At the transition-state theory on rev-vdW-DF2//r²SCAN+rVV10 level, the reaction Si-H* + BCl3 → Si-BCl2* + HCl (ligand exchange on a hydrogen-ended surface) on (2×1)-reconstructed Si0.5Ge0.5(100) surface with each dimer atom capped by a single hydrogen atom (A = 1.22 nm² per surface cell) (remark: not checked against measurements; one random arrangement of the alloy) shows a base-10 logarithm of the per-site rate (s⁻¹, per free site) of barrier crossing from the gas at 1 Torr and 100 °C of -13.1, a base-10 logarithm of the per-site rate (s⁻¹, per free site) of barrier crossing from the gas at 1 Torr and 200 °C of -9.9, a base-10 logarithm of the per-site rate (s⁻¹, per free site) of barrier crossing from the gas at 1 Torr and 300 °C of -7.8, a base-10 logarithm of the per-site rate (s⁻¹, per free site) of barrier crossing from the gas at 1 Torr and 400 °C of -6.3, a log10(k/s⁻¹) from the adsorbed state at 100 °C of -5.4 and a log10(k/s⁻¹) from the adsorbed state at 200 °C of -1.7.
At the r²SCAN on r²SCAN+rVV10 geometries level, a Cl atom (bonded to Al of the surface) of reacted SiMeCl3 (split into CH3Cl2Si (on Al and O) and Cl (on Al)) on bare (0001) surface of α-Al2O3 (at a coverage of 0.73/nm²) (remark: other products may be lower) shows a ground-state partial charge on Cl from Bader analysis of -0.83 e, a Bader charge of Cl with the core hole (hole charge included) of 0.02 e and a screening electrons gained by the adsorbate with the core hole (Bader count, which overstates charge transfer) of 0.13.
At the DFT-r2SCAN level, a H interstitial paired with a vacant Zn site (H_i–Va_Zn) in InGaZnO4 (space group No. 10) (cation-ordered structure, total magnetic moment 1 μB for q = +2 and 0 μB for q = +1) (remark: one charge would lose its carrier to a band; from an extrapolated curve; such values missed their lab check) shows an energy released on relaxing charge state +2 from the equilibrium geometry of charge state +1 to its own of 0.62 eV and a Huang–Rhys factor on the q = +2 potential energy surface, starting from the q = +1 structure of 20.
According to DFT-r2SCAN, the recoil ejection of SiH2 from the surface of Si(111), with one H on each top Si atom, then modified (added HCl: 1.7 per nm²) (kick along the outward normal to the group SiH2 as a whole, which has 2 Si-Si bonds to the surface and whose Si lies 0.93 Å below the highest atom, 1.15 nm² cell at 0 K) has a mean length of its Si-Si bonds to the surface (before the kick) of 2.37 Å, a mean Si-H bond length within the group (before the kick) of 1.49 Å and an initial net Bader charge of the group of 0.15 e.